Calculated properties

Task: estimate the vdW-DF2 result for atomic O adsorbed on bare W(110) (coverage 0.88 per nm²).
Answer: shortest bond from adsorbate O to surface W 2.08 Å